With r2SCAN, we obtain for a defect pair of zinc on the gallium site and a vacancy on the arsenic sublattice in zinc-blende gallium arsenide (net spin 0 μB at charge +2 and 1 μB at charge +1) (remark: one charge is never the lowest (negative U); such values missed their lab check) a Franck–Condon shift d_FC in charge state +2, from the geometry of charge state +1 of 0.48 eV, a mean number of phonons emitted (Huang–Rhys factor) on relaxing in charge state +2 from the charge +1 geometry of 39, a ħω_eff, charge state q = +2, along the +2/+1 configuration coordinate of 12 meV, a Franck–Condon shift d_FC in charge state +1, from the geometry of charge state +2 of 0.36 eV, a mean number of phonons emitted (Huang–Rhys factor) on relaxing in charge state +1 from the charge +2 geometry of 31 and a ħω_eff, charge state q = +1, along the +2/+1 configuration coordinate of 11 meV.
With rev-vdW-DF2, we obtain for the reaction NiCp(NO)* → Ni(cyclo[CCHCHCHCH])(NO)* + H* on Ni/Si-terminated NiSi(111) precovered with 4.3 I per nm² (1.16 nm² cell) (remark: this method missed its lab check on clean surfaces' barriers; the layer rearranges into a higher form than its reference, and a lower one may exist; the barrier may be too high, as the path starts above the reactants' lowest state) an activation energy (E_a) relative to the adsorbed reactant state of 2.16 eV.
With BEEF-vdW on rescaled rev-vdW-DF2 geometries, we obtain for a layer of atomic F on the Si-terminated Mo3Si(110) surface (10.3 F atoms/nm²) (remark: the same calculation in rev-vdW-DF2 missed its lab check on pure metals; metastable, as a structure with another adatom moved lies lower) a mean E_ads per F from HF(g) with release of ½ H2(g), negative for exothermic adsorption of -0.93 eV.
Calculations on a Ga atom (bonded to 5 O at 1.85 to 2.03 Å; 3.6 Å from the defect's centre; 2.3 Å into the amorphous InGaZnO4 from the interface) at Sn on Ga's site with added H (charge +2; 1.1 Å into the amorphous InGaZnO4 from the interface) in a stack of amorphous Al2O3 film on amorphous InGaZnO4 with PBEsol ΔSCF on HSE06 geometries (remark: atoms' shifts narrowly missed their lab check; one small model of the interface; includes a wider rearrangement of the stack) yield a defect-induced shift in the Ga 2p binding energy of the same atom of 0.50 eV, an initial-state Ga 2p binding energy shift relative to the same atom in the defect-free structure of 0.52 eV and a final-state relaxation contribution to the Ga 2p BE shift vs. the same atom with no defect of -0.02 eV.
Calculations on a defect pair of yttrium on the hafnium site and the hydrogen interstitial in ferroelectric orthorhombic hafnium oxide (charge -2, C1 symmetry, local vibrational mode: the 3rd highest of 3) with r2SCAN yield a kinetic energy distribution (KED) fraction for the H atom in the defect of 0.93 and a squared amplitude of the normalised mass-weighted eigenvector on one O atom at a distance of 2.23 Å from the defect H of 0.03.
With DD-r2SCAN, we obtain for a defect pair of oxygen on the nitrogen site and a vacancy on the nitrogen sublattice in β-silicon nitride (on the N site with 3 Si neighbours at a mean 1.73 Å and the N site with 3 Si neighbours at a mean 1.74 Å, net spin 0 μB at charge 0 and 1 μB at charge -1, in a metastable form at charge -1) (remark: from an extrapolated curve; such barriers missed their lab check, and real ones can be far lower) a classical e⁻ capture barrier (CCD curve crossing, q_initial = 0) of 0.25 eV.
Calculations on the gas-phase ligand exchange SnH2(CH3)2 + SiH4 → SnH3(CH3) + SiH3CH3 with transition-state theory with Eckart tunneling on ωB97M-V//ωB97X-D3(BJ) (remark: not checked against measurements) yield a log10 of the fraction of collisions leading to reaction at 100 °C (high-pressure limit) of -41.3, a log10 of the fraction of collisions leading to reaction at 200 °C (high-pressure limit) of -33.4, a log10 of the fraction of collisions leading to reaction at 300 °C (high-pressure limit) of -28.3 and a log10 of the fraction of collisions leading to reaction at 400 °C (high-pressure limit) of -24.6.
Calculations on a threefold-coordinated Si atom with one dangling bond and three O neighbours, near the interface between SiO2 and Si(001) (3.1 Å into the amorphous SiO2 from interface 1, total charge 0, reaction: Si-H + H2O → Si-OH + H2) with RPBE (remark: one path at one site in one model; not checked against measurements) yield a forward activation energy of 1.79 eV, a reverse energy barrier of 2.26 eV and a reaction energy of -0.47 eV.